Calculated properties

With r2SCAN+rVV10, we obtain for Co_6/IrO₂(110) (clean surface) (lowest total energy among the structures sampled, no cluster-surface reaction) (remark: this method missed its lab check; may include a change of the surface itself; rests on an intact structure that is metastable against reacting with the surface; the thin slab distorts) a fragmentation energy, N → 3 + 3 atoms, both fragments adsorbed of 0.17 eV.